First-principles data

[rev-vdW-DF2] POF3 on Co(0001) (remark: some starts fell apart, so it may be short-lived): ΔE_ZPE,ads = 0.02 eV, q_ads (Bader) = -0.05 e, change in work function due to adsorption of one adsorbate per 0.85 nm² = -0.90 eV, harmonic ν_max of the adsorbate = 1293 cm-1
[rev-vdW-DF2] CH2CCH2 on Si-terminated RhSi(011) in the MnP structure, indexed with b < a < c: ΔE_ZPE,ads = 0.1 eV, q_ads (Bader) = -1.25 e, change in work function due to adsorption of one adsorbate per 1.58 nm² = -0.19 eV, harmonic ν_max of the adsorbate = 3084 cm-1
[rev-vdW-DF2] Cl_ad on the Hf/N-terminated (100) facet of HfN (remark: the program warned about an electronic state): ΔE_ZPE,ads = 0.03 eV, q_ads (Bader) = -0.73 e, change in work function due to adsorption of one adsorbate per 1.03 nm² = 0.71 eV, harmonic ν_max of the adsorbate = 267 cm-1
[rev-vdW-DF2] MoOBr4 on Si-terminated Mo3Si(110): ΔE_ZPE,ads = 0.01 eV, q_ads (Bader) = -2.00 e, change in work function due to adsorption of one adsorbate per 1.35 nm² = 0.80 eV, harmonic ν_max of the adsorbate = 567 cm-1
[rev-vdW-DF2] Ir(C2H4)2Cp adsorbed on Ir(211) (remark: some starts fell apart, so it may be short-lived): ΔE_ZPE,ads = -0.11 eV, q_ads (Bader) = -0.16 e, change in work function due to adsorption of one adsorbate per 1.82 nm² = -0.85 eV, harmonic ν_max of the adsorbate = 3098 cm-1
[rev-vdW-DF2] Ni(iPr-dad)2 adsorbed on Ni(111), iPr-dad: 1,4-diisopropyl-1,4-diazabutadiene: ΔE_ZPE,ads = -0.11 eV, q_ads (Bader) = -0.26 e, change in work function due to adsorption of one adsorbate per 1.32 nm² = -1.90 eV, harmonic ν_max of the adsorbate = 3074 cm-1
[rev-vdW-DF2] Al(C2H5)2(CH3O) on Al-terminated Al3Ta(110) (remark: some starts fell apart, so it may be short-lived): ΔE_ZPE,ads = 0.01 eV, q_ads (Bader) = -0.95 e, change in work function due to adsorption of one adsorbate per 1.4 nm² = -0.45 eV, harmonic ν_max of the adsorbate = 3005 cm-1
[rev-vdW-DF2] Zn(C2H5)F on Ru(0001): ΔE_ZPE,ads = -0.03 eV, q_ads (Bader) = -0.23 e, change in work function due to adsorption of one adsorbate per 1.02 nm² = -0.26 eV, harmonic ν_max of the adsorbate = 3007 cm-1
[rev-vdW-DF2] HN(CH3)2/t-WSi2(112) (Si-terminated): ΔE_ZPE,ads = 0.08 eV, q_ads (Bader) = 0.00 e, change in work function due to adsorption of one adsorbate per 1.24 nm² = -1.11 eV, harmonic ν_max of the adsorbate = 3306 cm-1
[rev-vdW-DF2] C2H4 adsorbed on Al/Co-terminated CoAl(110): ΔE_ZPE,ads = 0.02 eV, q_ads (Bader) = -0.59 e, change in work function due to adsorption of one adsorbate per 0.91 nm² = -0.49 eV, harmonic ν_max of the adsorbate = 3052 cm-1
[rev-vdW-DF2] CH3CN adsorbed on Ni/Si-terminated NiSi(111): ΔE_ZPE,ads = 0.05 eV, q_ads (Bader) = -2.14 e, change in work function due to adsorption of one adsorbate per 1.16 nm² = -0.18 eV, harmonic ν_max of the adsorbate = 3002 cm-1
[rev-vdW-DF2] Al(acetylacetonate)Cl2/NiAl(110) (Al/Ni-terminated), acac: acetylacetonate: ΔE_ZPE,ads = -0.02 eV, q_ads (Bader) = -0.43 e, change in work function due to adsorption of one adsorbate per 1.64 nm² = -0.85 eV, harmonic ν_max of the adsorbate = 3124 cm-1